Calculated properties

Calculations on cubic Ba₃RaF₈ (space group Pm3̄m) with r²SCAN yield a volume of 20.3 A^3/atom.